First-principles data

crystal & case & theory & remark & result \\
\hline
2×1-reconstructed Si(100) surface with each dimer atom capped by a single hydrogen atom & reaction Si-H* + Zr(NEtMe)4 → Si-NEtMe* + ZrH(NEtMe)3 (ligand's swap with surface hydrogen), simulation box cross-sectional area: 1.18 nm2 & HSE06-D3(BJ)//r2SCAN+rVV10 with a ωB97M-V cluster correction & not checked against measurements & adsorption energy before reaction (negative if bound) -0.97 eV; reaction energy (from the separated reactants to the separated products) 0.32 eV; reaction energy (from the separated reactants to the adsorbed products, before desorption) -0.81 eV; desorption energy of the gaseous product 1.14 eV \\
NH$_2$/NH-terminated β-Si$_3$N$_4$(0001) (6.0 and 6.0 nm⁻², respectively) & reaction N-H* + Ti(OMe)4 → N-Ti(OMe)3* + MeOH (first ligand exchange), simulation box cross-sectional area: 1.50 nm2 & rev-vdW-DF2//r2SCAN+rVV10 & not checked against measurements & adsorption energy before reaction (negative if bound) -0.74 eV; reaction energy (from the separated reactants to the separated products) 0.17 eV; reaction energy (from the separated reactants to the adsorbed products, before desorption) -0.33 eV; desorption energy of the gaseous product 0.50 eV \\
amorphous SiO$_2$ with a surface OH concentration of 4.1 × 10¹⁴ cm⁻² & etch step (*O)3SiF + HF(g) → (*O)2SiF2 + *OH (HF breaking the Si-O back bond), initial first coordination shell of one Si: F at 1.59 Å and O at 1.60, 1.63, 1.63 Å, in-plane cell area 1.45 nm² & HSE06-D3(BJ)//r2SCAN+rVV10 & not checked against measurements; one patch of a glass that a learned potential made; one site of one small amorphous model; the reference surface relaxed to a lower form; the surface is metastable, as it has a lower form & adsorption energy before reaction (negative if bound) -0.59 eV \\
Ge(110) with a single hydrogen atom chemisorbed on each first-layer germanium atom & etch step (*Ge)(*GeH)2GeF + HF(g) → (*GeH)2GeF2 + *GeH (HF breaking the Ge-Ge back bond), simulation box with 1.36 nm² in-plane area & rev-vdW-DF2//r2SCAN+rVV10 & not checked against measurements & adsorption energy before reaction (negative if bound) -0.39 eV; reaction energy (from the separated reactants to the product) -0.01 eV \\
bare a-Al$_2$O$_3$ & etch step CHF3(g) → CF2 (near the surface, with no covalent bond to it) + F (on 1 Al) + H (on 1 O) (CHF3 breaking its C-F bond), simulation box with 1.11 nm² in-plane area & r2SCAN+rVV10 & not checked against measurements; one patch of a glass that a learned potential made & adsorption energy before reaction (negative if bound) -0.65 eV; reaction energy (from the separated reactants to the product) -0.32 eV \\